Al2BaIn2SrTe8 in P422 by PET-MAD-S 1.6 (machine-learned potential) => elastic tensor component C44 13.41 GPa, VRH Poisson's ratio 0.259, longitudinal wave velocity of the polycrystalline aggregate 2.905 km/s, polycrystalline transverse sound velocity 1.658 km/s, elastic-constant Debye temperature TD 165.1 K